Task: estimate the r²SCAN result for ZrO2 (polar orthorhombic Pca2₁) doped with Sr on 3.12% of the cation sublattice and charge-balanced by vacancies on 1.56% of O sites (epitaxially strained to the (111) plane of the polar phase at +2% biaxial strain, in its own lowest-energy orientation, single Zr31SrO63 SQS) (remark: not checked against measurements).
Answer: total energy difference with respect to the Pca2_1 ferroelectric film 0.0 meV per formula unit

Q: What does PBEsol ΔSCF on r²SCAN+rVV10 geometries give for a C atom (bonded to 2 O and C, and to Mo of the surface) of intact adsorbed EtCOOH on bare Mo(110) (coverage 0.89 per nm²) (remark: not checked against measurements)?
A: The C 1s binding energy shift relative to C bonded to 2 O and C in gas-phase propionic acid, after adding the work function of the adsorbate-free surface is -3.49 eV.

Task: estimate the ωB97M-V/SMD//B3LYP-D4 result for the reaction in which H2O2 oxidises the Ge–Ge bond of the germanium model fragment GeH2(OH)-GeH3 in an aqueous medium (explicit solvation by 3 extra waters, 1 molar etchant, oxidation in more than one elementary step) (remark: this method missed its lab check; the change with temperature is unreliable; ωB97M-V's barriers for Ge and SiGe are far above those from measured etch rates).
Answer: ΔG‡(80 °C, largest rise from reactants or any earlier minimum) 158.0 kJ/mol and decadic logarithm of the Eyring–Polanyi rate per bond in s⁻¹ at 80 °C with etchant at 1 mol dm⁻³ -10.5

Q: What does transition-state theory on r²SCAN+rVV10 give for the reaction Ru(tmm)(CO)3 → C7H5O3Ru* + H* (by C-H scission; Ru(tmm)(CO)3 = tricarbonyl(trimethylenemethane)ruthenium) at a full inhibitor layer of 3-hexyne (bound by hexyne → C6H9* + ½ H2; 3.4 per nm²) on clean W(110) (surface cell area 1.48 nm², p = 10 Pa) (remark: not checked against measurements; the top may be a constrained point on the way into the layer; with estimated vibrations)?
A: The log₁₀ of the Arrhenius prefactor for the surface reaction starting from the adsorbed state, in s⁻¹, at 250 °C is 10.3 and the base-10 logarithm of the unimolecular rate constant from the adsorbed state in s⁻¹ at 250 °C is -17.6.

Task: estimate the B3LYP-D4/C-PCM result for the second intermediate in the aqueous cleavage of the Si-Ge bond of SiH(GeH3)(SiH3)-GeH3 (a cluster model of SiGe) by water (3 further explicit waters, in pure water, associative path; at this point: with the bond broken and a new group on the center).
Answer: Si-Ge bond distance (bond to the leaving group) 4.100 Å, internuclear separation R(Si–O) of the new bond 1.684 Å and angle of the new bond relative to the bond to the leaving group 49 deg

Task: estimate the HSE06 on r²SCAN geometries result for an In atom (bonded to 5 O; to 6 O without the defect; 2.41 Å from the defect) at an O vacancy (charge +2; the missing O was bonded to 3 In and 2 Zn; nearest metals In at 2.0 Å, In at 2.4 Å, Zn at 2.5 Å, Zn at 2.7 Å and In at 2.7 Å) in amorphous In-Zn oxide (In:Zn = 1:1) (remark: such values missed their lab check, which had only other elements; a learned potential made the glass).
Answer: indium-115 quadrupolar coupling C_Q -310 MHz

Task: estimate the r²SCAN+rVV10 result for CF4 adsorbed on a freestanding graphene sheet (molecularly adsorbed at 0.77 per nm²).
Answer: surface deformation energy 0.00 eV, ΔE_def of the adsorbate 0.00 eV, ΔE_int of the deformed adsorbate and slab -0.22 eV, nonlocal dispersion component of E_ads -0.15 eV, ΔZPE of adsorption 0.01 eV and largest harmonic wavenumber of the adsorbed species 1239 cm⁻¹

Q: What does RPBE//r²SCAN+rVV10 give for the reaction Al* + 3 F* + HNMe2(g) → AlF2(NMe2)(g) + HF(g) at the added Al atom (originally bonded to 5 F) on α-AlF3(01-12) with one extra AlF3 formula unit (surface unit cell of 1.92 nm²) (remark: r2SCAN+rVV10 missed its lab check on which materials etch)?
A: The energy of the overall reaction per atom removed is 2.74 eV.

Q: What does r²SCAN-D4//ωB97X-D3(BJ) give for electron-impact ion-pair formation from gas-phase TaF5(AsH3) producing TaF5⁻ and AsH3⁺ (remark: not checked against measurements)?
A: The 0 K thermochemical limit for the reaction is 9.10 eV.

Q: What does ωB97M-V/C-PCM//B3LYP-D4 give for HF attack on a SiHF2-GeH3 cluster representing SiGe with Si–Ge bond rupture in aqueous medium (microsolvated by 3 extra waters, 1 mol/L etchant, associative route) (remark: this method missed its lab check; the change with temperature is unreliable; ωB97M-V's barriers for Ge and SiGe are far above those from measured etch rates)?
A: The decadic logarithm of the Eyring–Polanyi rate per bond in s⁻¹ at 80 °C with etchant at 1 mol dm⁻³ is 0.4.

Task: estimate the rev-vdW-DF2 result for Al(N(CH3)2)Br2* on Al-terminated γ-TiAl(110).
Answer: d(C–N) in the adsorbate 1.48 Å

Q: What does B2GP-PLYP-D3(BJ)//ωB97X-D3(BJ) give for the gas-phase ion-pair formation e⁻ + InMe(nPr) → In(nPr)⁺ + CH3⁻ + e⁻ (remark: not checked against measurements)?
A: The 0 K thermochemical limit for the reaction is 7.91 eV.

Q: What does LAK on r²SCAN geometries give for an O atom (bonded to 3 In and 1 Zn; 2.95 Å from the defect) at an O vacancy holding one H (charge +1; as H on metal; the missing O was bonded to 2 In and 1 Zn; nearest metals In at 1.9 Å, In at 2.2 Å, Zn at 3.0 Å, Ga at 3.2 Å and In at 3.7 Å) in amorphous mixed oxide of indium, gallium and zinc in the atomic proportions 3:1:1 (remark: such values missed their lab check; a learned potential made the glass; includes a lasting rearrangement of the glass)?
A: The ¹⁷O NMR quadrupolar coupling parameter C_Q is 1.26 MHz.

Q: What does RPBE-D3//r²SCAN+rVV10 give for SiH2Cl2/hexagonal La2O3(0001) (clean) (molecularly adsorbed at 0.83 per nm²) (remark: not checked against measurements; at best metastable, as a reacted form is lower in r2SCAN+rVV10)?
A: The energy of adsorption, negative when adsorption is favorable is -0.87 eV.

Q: What does PBEsol on r²SCAN+rVV10 geometries give for (001)-oriented polar orthorhombic Hf0.5Zr0.5O2 (space group Pca2_1) between short-circuited (110)-oriented tungsten electrodes (8 cation planes thick, ordered alloy, bcc W strained to fit the film, abrupt single-domain model, polarization counted from cubic fluorite, with Nb in place of all the outermost cations and 1/2 O added for each outermost cation at its top interface, polarized away from the top interface) (remark: not checked against measurements)?
A: The top-interface n-type SBH change from its stoichiometric value is 0.10 eV.

Q: What does PBEsol give for Hf0.5Zr0.5O2 (polar orthorhombic Pca2₁) doped with Nd on 12.5% of the cation sublattice and charge-balanced by vacancies on 3.12% of O sites (0 GPa, Hf14Zr14Nd4O62 quasirandom supercell, single configuration) (remark: not checked against measurements)?
A: The average high-frequency dielectric constant ε_∞ is 5.19.

Task: estimate the DD-r²SCAN + one-dimensional multiphonon theory with HSE06 coupling result for Mg at a substitutional site (Mg_{Si}) in Si (overall spin moment 3 μB when the defect charge is +1, 2 μB when it is 0) (remark: the spin is unsure; from an extrapolated curve; such values missed their lab check badly, and real capture can be far faster).
Answer: hole capture cross-section σ_p at room temperature via direct multiphonon emission, defect charge q = 0 before capture 2.5e-14 cm²

Task: estimate the ωB97X-D3(BJ) result for gaseous V(OH)2⁺ (triplet, cation of: dihydroxovanadium).
Answer: zero-point energy 0.720 eV, harmonic frequency of the softest vibrational mode 55 cm⁻¹ and maximum harmonic vibrational wavenumber 3885 cm⁻¹

Q: What does HSE06 on r²SCAN geometries give for a Ga atom (neighbours O at 1.94, 1.96, 2.00, 2.03, 2.07 and 2.12 Å; nearest metal Zn at 2.99 Å; 3.47 Å from the defect) at interstitial H (charge 0; as H on metal; nearest metals Zn at 1.7 Å, Zn at 2.6 Å, Ga at 2.9 Å, Ga at 3.2 Å and Zn at 3.3 Å) in amorphous mixed oxide of indium, gallium and zinc in the atomic proportions 1:2:1 (remark: a learned potential made the glass; the structure isn't a minimum in HSE06; this form is never the stable one in HSE06)?
A: The l = 0 component of the spin population in the atom's PAW augmentation sphere is -0.001 electrons, the l = 1 projected spin population in the atom's PAW augmentation sphere is -0.001 electrons and the d spin density integrated over the atom's PAW sphere is 0.001 electrons.

Q: What does LDA give for GaN, layered hexagonal, buckling suppressed by constraint, cation-site dopants Zn (4.17%) and Ti (4.17%) (0 GPa, Ga44Zn2Ti2N48 quasirandom supercell, single configuration) (remark: not checked against measurements)?
A: The lattice parameter a is 3.286 Å and the cell length c is 4.660 Å.

Q: What does binary-encounter-Bethe (BEB) theory on Hartree-Fock orbitals with an ωB97M-V threshold give for gaseous SiMe(OH)3 (name: trihydroxy(methyl)silane) (remark: not checked against measurements)?
A: The Maxwellian EII rate coefficient at kT_e = 2 eV is 8.4e-17 m³/s, the Maxwellian EII rate coefficient at kT_e = 3 eV is 9.7e-16 m³/s, the Maxwellian EII rate coefficient at kT_e = 5 eV is 8.5e-15 m³/s and the Maxwellian EII rate coefficient at kT_e = 10 eV is 5.6e-14 m³/s.

Task: estimate the scalar-relativistic r²SCAN result for a pair of neutral V and Lu atoms in vacuum (lowest state found, E(AB) − E(A) − E(B)) (remark: not checked against measurements; r2SCAN's free V atom has a configuration that isn't the lowest in CCSD(T)).
Answer: E_int at R = 1.6 Å 5.411 eV, E_int at R = 1.8 Å 1.295 eV, E_int at R = 2 Å -0.295 eV and E_int at R = 2.2 Å -1.293 eV

Task: estimate the PBE0-D3(BJ)//ωB97X-D3(BJ) result for the gas-phase ion-pair formation e⁻ + HfCl(OMe) → HfCl⁺ + OCH3⁻ + e⁻ (remark: not checked against measurements; the spin-orbit correction may lower a closed shell slightly too much).
Answer: 0 K thermochemical limit for the reaction 10.70 eV

Q: What does rev-vdW-DF2 give for an ordered monolayer of the thiol C12H26S (R-SH → RS* + H*, R = dodecyl, H* on a surface anion) on bare wurtzite ZnO(10-10) (4.47 molecules/nm², 3 per cell) (remark: this kind of calculation missed its lab check)?
A: The coating thickness t (highest atom of the surface before coating to highest atom of the monolayer, H ignored) is 13.8 Å.